Computed values

According to DFT (LDA), Ba2AgCuTe2F2 (P-4m2) has a formation energy of -2.0 eV/atom. According to DFT-r2SCAN, orthorhombic Cs$_{2}$H$_{2}$FI$_{3}$ (Fmm2, #42) has a volume of 40 Å³/atom. At the DFT-PBEsol level, orthorhombic CaNi$_{2}$Si (Pmmn, #59) shows an elastic Debye temperature of 360.2 K. At the AFQMC level, BaO (P63/mmc) shows a cohesive energy of 5.019 eV/atom. In experiments on BaO (Fm-3m), the cohesive energy is 5.0837 eV per atom (0 K). At the PET-OMAD-S (machine-learned potential) level, tetragonal Si$_{5}$CGe$_{4}$ (I$\bar{4}$m2, #119) (+1.2% shear, axes [110] and [001]) shows a lowest optical phonon at the zone centre (negative if imaginary) of 75.09 cm⁻¹. At the DFT-r2SCAN level, In2SiSTe2 (P3m1) shows a volume of 27 Å³/atom. At the EAM (force field) level, trigonal Pt$_{2}$Fe$_{7}$ (P$\bar{3}$1m, #162) (remark: doubtful: the cell is unstable against strain in DFT) shows a bulk modulus of 146 GPa. According to DFT-r2SCAN, tetragonal Ca$_{2}$RuN$_{2}$ (I4/mmm, #139) (constrained to the Ba$_{2}$RuN$_{2}$ lattice) has a mean distance to the nearest neighbour of 2.248 Å and a mean distance from the Ca site to its 5 nearest neighbours of 2.929 Å. At the DFT (LDA) level, graphite (carbon) (P6$_{3}$/mmc, #194) (under uniaxial strain of -1% in the [1$\bar{1}$00] direction) shows a lowest optical phonon at the zone centre (negative if imaginary) of 45.38 cm⁻¹. According to DFT (LDA), hexagonal CsBeP (P6$_{3}$/mmc, #194) (remark: doubtful: it includes the strain energy of another functional's geometry) has a formation energy of -0.4 eV/atom. According to DFT (LDA), trigonal BaSr$_{2}$As$_{2}$ (P$\bar{3}$m1, #164) has a volume of 34 Å³/atom. According to DFT-HSE06, orthorhombic TaRhPt (Imm2, #44) (remark: doubtful: it relaxed to a cell whose proportions differ from the given one's by over 8%) has a density of states within about 0.2 eV of the Fermi level of 0.408 states/eV per atom and a mean Fermi velocity of 5.328 10⁵ m/s. According to mTASK, monoclinic Al$_{2}$S$_{2}$ClBr (Cm, #8) (under biaxial strain of +1.2% in the (010) plane) has a calculated band gap of 5.3 eV. At the rVV10 level, trigonal Ca$_{3}$Ga$_{3}$Ge$_{2}$SbO$_{14}$ (P321, #150) (remark: doubtful: it includes the strain energy of another functional's geometry) shows a formation energy of -2.3 eV/atom. At the DFT-PBEsol level, hexagonal YHfB$_{4}$ (P6/mmm, #191) shows a lowest optical phonon at the zone centre (negative if imaginary) of 172.6 cm⁻¹, a resistivity from phonons at 300 K (in the basal plane) of 6.840 μΩ cm, an electron-phonon coupling constant λ of 0.254 and an electrons' mean free path at 300 K of 17.41 nm. At the DFT-PBEsol level, monoclinic Nb$_{6}$Pt$_{3}$CuNi$_{2}$ (C2/m, #12) shows a longitudinal speed of sound in a polycrystal of 5.309 km/s, a transverse speed of sound in a polycrystal of 2.688 km/s and an elastic Debye temperature of 363.9 K.